Computed values

According to r²SCAN+U, the random-alloy phase of BiFe<sub>x</sub>Al<sub>1−x</sub>O<sub>3</sub> (x = 0.375) in R3c, No. 161 has a mean nearest neighbour distances (Fe–O) of 2.02 Å and a mean nearest neighbour distances (Al–O) of 1.94 Å.
At the r²SCAN level, the random-alloy phase of RhIn<sub>1−x</sub>Ga<sub>x</sub> (x = 0.267) in Pm-3m, No. 221 shows a mean nearest neighbour distances (Rh–In) of 2.76 Å and a mean nearest neighbour distances (Rh–Ga) of 2.67 Å.
At the r²SCAN level, the random-alloy phase of Sr<sub>4</sub>Hf<sub>2.714</sub>Ti<sub>0.286</sub>O<sub>10</sub> in I4/mmm, No. 139 shows a mean nearest neighbour distances (Hf–O) of 2.07 Å and a mean nearest neighbour distances (Ti–O) of 1.98 Å.
According to r²SCAN, a random alloy of La3Ni2Rh2Ge4 in Immm has a mean nearest neighbour distances (Ni–Ge) of 2.39 Å and a mean nearest neighbour distances (Rh–Ge) of 2.49 Å.
According to r²SCAN, a random alloy of Cu2Zn0.625Mg0.375SiS4 in Pmn21 has a mean nearest neighbour distances (Zn–S) of 2.36 Å and a mean nearest neighbour distances (Mg–S) of 2.45 Å.
According to r²SCAN, the random-alloy phase of Ba<sub>x</sub>Sr<sub>1−x</sub>MoO<sub>4</sub> (x = 0.5) in I4<sub>1</sub>/a, No. 88 has a mean nearest neighbour distances (Ba–O) of 2.74 Å and a mean nearest neighbour distances (Sr–O) of 2.63 Å.
At the r²SCAN+U level, the random-alloy phase of Zn<sub>x</sub>Mn<sub>1−x</sub>V<sub>2</sub>O<sub>4</sub> (x = 0.75) in I4<sub>1</sub>/a, No. 88 shows a mean nearest neighbour distances (Zn–O) of 1.97 Å and a mean nearest neighbour distances (Mn–O) of 2.02 Å.
According to r²SCAN, the random-alloy phase of Ti<sub>3</sub>Si<sub>0.714</sub>Ge<sub>0.286</sub>C<sub>2</sub> in P6<sub>3</sub>/mmc, No. 194 has a mean nearest neighbour distances (Ti–Si) of 2.71 Å, a mean nearest neighbour distances (Ti–Ge) of 2.72 Å, a mean nearest neighbour distances (Si–Si) of 3.05 Å, a mean nearest neighbour distances (Si–Ge) of 3.10 Å and a mean nearest neighbour distances (Ge–Ge) of 3.09 Å.
At the r²SCAN+rVV10 level, the random-alloy phase of Mo<sub>x</sub>Pt<sub>1−x</sub>S<sub>2</sub> (x = 0.95) in R3m, No. 160 shows a mean nearest neighbour distances (Mo–S) of 2.41 Å and a mean nearest neighbour distances (Pt–S) of 2.53 Å.
At the r²SCAN+rVV10 level, the random-alloy phase of AgAl(Te<sub>1−x</sub>S<sub>x</sub>)<sub>2</sub> (x = 0.25) in I-42d, No. 122 shows a mean nearest neighbour distances (Ag–Te) of 2.78 Å, a mean nearest neighbour distances (Ag–S) of 2.59 Å, a mean nearest neighbour distances (Al–Te) of 2.61 Å and a mean nearest neighbour distances (Al–S) of 2.29 Å.
At the r²SCAN level, the random-alloy phase of Co<sub>x</sub>Ga<sub>1−x</sub>Pt<sub>3</sub> (x = 0.5) in Pm-3m, No. 221 shows a mean nearest neighbour distances (Co–Pt) of 2.74 Å and a mean nearest neighbour distances (Ga–Pt) of 2.76 Å.
According to r²SCAN, the random-alloy phase of Gd<sub>x</sub>Y<sub>1−x</sub>VO<sub>4</sub> (x = 0.125) in I4<sub>1</sub>/amd, No. 141 has a mean nearest neighbour distances (Gd–O) of 2.39 Å and a mean nearest neighbour distances (Y–O) of 2.37 Å.
At the r²SCAN level, the random-alloy phase of B<sub>x</sub>Ni<sub>1−x</sub>As (x = 0.933) in F-43m, No. 216 shows a mean nearest neighbour distances (B–As) of 2.08 Å and a mean nearest neighbour distances (Ni–As) of 2.22 Å.
According to r²SCAN, the random-alloy phase of Ca<sub>x</sub>Y<sub>1−x</sub>Mo<sub>6</sub>S<sub>8</sub> (x = 0.75) in R-3, No. 148 has a mean nearest neighbour distances (Ca–S) of 3.01 Å and a mean nearest neighbour distances (Y–S) of 2.95 Å.
According to r²SCAN, the random-alloy phase of GdAl<sub>x</sub>Ga<sub>1−x</sub>O<sub>3</sub> (x = 0.75) in Pnma, No. 62 has a mean nearest neighbour distances (Al–O) of 1.91 Å and a mean nearest neighbour distances (Ga–O) of 1.97 Å.
According to r²SCAN, the random-alloy phase of Fe<sub>x</sub>Mn<sub>1−x</sub>Pt (x = 0.5) in P4/mmm, No. 123 (remark: One of its two starts of the spins gave no result, and may have been far lower, so its energies are only upper limits) has a mean nearest neighbour distances (Fe–Fe) of 2.83 Å, a mean nearest neighbour distances (Fe–Mn) of 2.83 Å, a mean nearest neighbour distances (Fe–Pt) of 2.68 Å, a mean nearest neighbour distances (Mn–Mn) of 2.82 Å and a mean nearest neighbour distances (Mn–Pt) of 2.70 Å.
According to r²SCAN+U, the random-alloy phase of Ni<sub>2</sub>Si<sub>0.125</sub>Ge<sub>0.875</sub>O<sub>4</sub> in Fd-3m, No. 227 has a mean nearest neighbour distances (Si–O) of 1.66 Å and a mean nearest neighbour distances (Ge–O) of 1.78 Å.
According to r²SCAN+rVV10, a random alloy of Hg0.75Mn0.25Se in F-43m has a mean nearest neighbour distances (Hg–Se) of 2.66 Å and a mean nearest neighbour distances (Mn–Se) of 2.53 Å.
According to r²SCAN, the random-alloy phase of PbZr<sub>x</sub>Hf<sub>1−x</sub>O<sub>3</sub> (x = 0.5) in Pbam, No. 55 has a mean nearest neighbour distances (Zr–O) of 2.11 Å and a mean nearest neighbour distances (Hf–O) of 2.10 Å.
At the r²SCAN+U level, a random alloy of Zn0.5Fe0.5V2O4 in I41/a shows a mean nearest neighbour distances (Zn–O) of 1.97 Å and a mean nearest neighbour distances (Fe–O) of 2.00 Å.
According to r²SCAN, a random alloy of Mg0.5Zn0.5WO4 in P2/c has a mean nearest neighbour distances (Mg–O) of 2.09 Å and a mean nearest neighbour distances (Zn–O) of 2.11 Å.
According to r²SCAN+rVV10, the random-alloy phase of PbSe<sub>1−x</sub>S<sub>x</sub> (x = 0.244) in Fm-3m, No. 225 has a mean nearest neighbour distances (Pb–Se) of 3.06 Å and a mean nearest neighbour distances (Pb–S) of 3.00 Å.
According to r²SCAN, a random alloy of SrNb0.5Ti0.5O3 in Pm-3m has a mean nearest neighbour distances (Nb–O) of 2.00 Å and a mean nearest neighbour distances (Ti–O) of 1.98 Å.
According to r²SCAN, the random-alloy phase of Pd<sub>1−x</sub>Cu<sub>x</sub> (x = 0.254) in Fm-3m, No. 225 has a mean nearest neighbour distances (Pd–Pd) of 2.74 Å, a mean nearest neighbour distances (Pd–Cu) of 2.69 Å and a mean nearest neighbour distances (Cu–Cu) of 2.68 Å.
According to r²SCAN+rVV10, the random-alloy phase of Cd<sub>x</sub>Zn<sub>1−x</sub>GeAs<sub>2</sub> (x = 0.125) in I-42d, No. 122 has a mean nearest neighbour distances (Cd–As) of 2.59 Å and a mean nearest neighbour distances (Zn–As) of 2.45 Å.
According to r²SCAN, the random-alloy phase of Fe<sub>x</sub>Al<sub>1−x</sub>Pt<sub>3</sub> (x = 0.5) in Pm-3m, No. 221 has a mean nearest neighbour distances (Fe–Pt) of 2.75 Å and a mean nearest neighbour distances (Al–Pt) of 2.75 Å.
According to r²SCAN+rVV10, a random alloy of Mo0.75Ru0.25S2 in R3m has a mean nearest neighbour distances (Mo–S) of 2.41 Å and a mean nearest neighbour distances (Ru–S) of 2.38 Å.
At the r²SCAN level, a random alloy of Zr5Pt0.75Sb2.25 in P63/mcm shows a mean nearest neighbour distances (Zr–Pt) of 2.93 Å, a mean nearest neighbour distances (Zr–Sb) of 3.00 Å, a mean nearest neighbour distances (Pt–Pt) of 3.15 Å, a mean nearest neighbour distances (Pt–Sb) of 3.46 Å and a mean nearest neighbour distances (Sb–Sb) of 3.47 Å.
According to r²SCAN+U, the random-alloy phase of CoPt<sub>x</sub>Sn<sub>1−x</sub>F<sub>6</sub> (x = 0.75) in R-3, No. 148 has a mean nearest neighbour distances (Pt–F) of 1.95 Å and a mean nearest neighbour distances (Sn–F) of 1.97 Å.
According to r²SCAN, a random mixed crystal of CuB(S0.25Se0.75)2 in I-42d has a mean nearest neighbour distances (Cu–S) of 2.28 Å, a mean nearest neighbour distances (Cu–Se) of 2.38 Å, a mean nearest neighbour distances (B–S) of 1.96 Å and a mean nearest neighbour distances (B–Se) of 2.08 Å.
According to r²SCAN, the random-alloy phase of ZnSi<sub>x</sub>Ge<sub>1−x</sub>N<sub>2</sub> (x = 0.75) in Pna2<sub>1</sub>, No. 33 has a mean nearest neighbour distances (Si–N) of 1.75 Å and a mean nearest neighbour distances (Ge–N) of 1.85 Å.
According to r²SCAN, the random-alloy phase of Al<sub>3.75</sub>Ru<sub>0.25</sub>C<sub>3</sub> in R-3m, No. 166 has a mean nearest neighbour distances (Al–C) of 2.06 Å and a mean nearest neighbour distances (Ru–C) of 2.16 Å.